Calculated properties

half-Heusler AsHfRh (F-43m)
functional: r2SCAN
remark: doubtful
low-frequency dielectric constant: 21.0

δ-NOTa
functional: TASK
computed E_gap: 2.42 eV
measured: NOTa (β): band gap = 2.4 eV

AgInSb2 (Pmm2)
functional: v2-sregTM
density of states within about 0.2 eV of the Fermi energy: 0.515 states/eV per atom
mean magnitude of the group velocity on the Fermi surface: 7.782 10⁵ m/s

MgZnHgO3 (P2/m)
functional: SevenNet-l3i5+D3(BJ) (machine-learned potential)
ΔEf: -1.49 eV/atom

Sn2GeSi (I212121)
functional: PET-OMAD-S (machine-learned potential)
ΔEf: 0.08 eV/atom

Ag2MgGeS2Se2 (Fmm2)
functional: r2SCAN
electron effective mass m*: 0.17 m0

Ga2NY4 (I4/mmm)
functional: PBEsol
bulk elastic modulus: 78 GPa

N2VW (P-6)
functional: PBEsol
volume per atom: 9.2 Å³ per atom